According to hybrid DFT (HSE06), Au₅PbGe (#123) has a lowest q = 0 optical phonon frequency ν_opt (minus sign if imaginary) of 20.52 cm⁻¹.

At the PET-OMAD-S (machine-learned potential) level, Ag2CaCl4 (C2/m) shows a lowest q = 0 optical phonon frequency ν_opt (minus sign if imaginary) of 33.78 cm⁻¹.